Simulation summary

We ran PBEsol on the band of the antisymmetric Sn-H stretch of SnH3 bonded to Si (2 modes per cell) at the reacting site after the step SnH4(g) → SnH3* + H* (at an adatom and the nearest rest atom (bare Si and bare Si)) on clean Si(111)-2×2 with adatoms (lateral cell size 1.5 nm²) (remark: the product may have lower forms) and found that its mean length of the stretching bonds is 1.717 Å.
We ran rev-vdW-DF2 on the band of the Si-O stretch of OH bonded to Si (mixed with the motion of the slab's own bonds; one mode per cell) at the reacting site before the step O-H* + HfCl4 → O-HfCl3* + HCl on dehydrated surface of amorphous SiO$_2$ with strained, exposed silicon sites and free OH groups at 1.4 nm⁻² (lateral cell size 1.5 nm²) (remark: one small patch, and a learned potential made the glass) and found that its mean length of the stretching bonds is 1.635 Å.